Computed values

| Compound | Symmetry | System | Functional | Remark | Result |
|---|---|---|---|---|---|
| Rb2MgIBr3 | #71 | under an applied pressure of 1.5 GPa | G0W0+BSE | - | binding energy Eb of the lowest-energy direct exciton 0.770 eV; photon energy of the first optically allowed exciton resonance 5.688 eV; n(589 nm) with excitonic effects 1.804 |
| Sc3CoGa3Ge2 | #189 | uniaxial strain ∥ [1-100]: +1.5% | r²SCAN | - | average Poisson strain -0.331 % |
| CdSbO2F | #11 | +2% uniaxial deformation along [010], cell otherwise fixed | LDA | - | calculated bandgap energy 1.98 eV |
| W4NiRhAl6 | #164 | - | r²SCAN | - | mass density 10.50 g/cm^3; mean nearest-neighbor separation 2.506 Å; unit-cell parameter a 5.032 Å; length of lattice vector c 7.633 Å; mean bond length between the Ni site and its 6 nearest neighbours 2.389 Å |
| Sb2GaP2As | #107 | - | PBEsol+D3 | - | D(E) averaged from about 0.2 eV below to about 0.2 eV above EF 0.262 states/eV per atom |
| Ba2PbUO6 | #225 | - | MACE-MPA-0 (machine-learned potential) | - | volume 18.7 Å³ per atom |
| CuSn3O4 | #99 | - | N12 | - | D(E) averaged from about 0.4 eV below to about 0.4 eV above EF 0.239 states/eV per atom |
| Cd4MnPd5 | #123 | - | GGA-PBEsol | not the ground state | bulk modulus B 140 GPa |
| GeSi6C6Sn | #160 | - | GGA-PBEsol | - | volume 12.2 Å³ per atom |
| HfNb4CN4 | R3m | - | r²SCAN | - | formation energy from the elements -1.26 eV atom⁻¹ |
| TaCo2 | Fd-3m | -4.5% uniaxial strain along [111] | EAM (force field) | - | E_strain 19.05 meV per atom; uniaxial stress σ (positive in tension) -10.42 GPa |
| TiNbMo5 | Fmm2 | - | BEEF-vdW | - | volume 16.2 Å³ per atom |
| Sc4PdPt2Ga | #166 | - | LDA | - | D(E) averaged from about 0.2 eV below to about 0.2 eV above EF 0.614 states/eV per atom |
| FeCoNi3 | #160 | under an applied pressure of 4 GPa | BEEF-vdW | - | magnetic moment per atom 1.21 μB/atom |
| PbIn2O4 | #227 | - | r²SCAN | - | harmonic mean of the directional hole effective masses 1.375 m0; Hill-averaged shear modulus GH 25.41 GPa; E_Hill 71.63 GPa; single-crystal elastic constant C11 163.5 GPa; single-crystal elastic constant C12 116.5 GPa |
| ScNiCuAl | #164 | - | SevenNet-0 (machine-learned potential) | - | frequency of the lowest Γ-point optical mode (negative values denote imaginary frequencies) 84.50 cm⁻¹ |
| cubic spinel cadmium indate | - | - | mTASK | - | calculated minimum direct band gap 2.732 eV |
| RbK2Cu3As2 | #166 | - | r²SCAN | - | Debye temperature from elastic constants 208.3 K |
| Zr4TiN5 | C2/m | - | BLYP | - | D(E) averaged from about 0.2 eV below to about 0.2 eV above EF 0.400 states/eV per atom |
| HfW3C2N2 | #12 | - | GGA-PBEsol | - | D(E) averaged from about 0.2 eV below to about 0.2 eV above EF 0.244 states/eV per atom |
| Mn3CoIn4 | #123 | - | GGA-PBEsol | - | formation energy from the elements 0.20 eV atom⁻¹ |
| C11H15CuCl2N2O2 | P1 | at 2 GPa | r2SCAN+D3(BJ) | - | unit-cell parameter a 5.622 Å; unit-cell edge length b 5.987 Å; length of lattice vector c 9.351 Å; mass density 1.971 g/cm^3; mean nearest-neighbor separation 1.200 Å; longest H bond length in the first coordination shell 1.096 Å |
| rhombohedral erbium oxyfluoride | - | - | rVV10 | - | largest single-site spin moment (m_max) 2.899 Bohr magnetons |
| In2B6N5P3 | #156 | - | GFN1-xTB (tight binding) | - | D(E) averaged from about 0.4 eV below to about 0.4 eV above EF 0.061 states/eV per atom |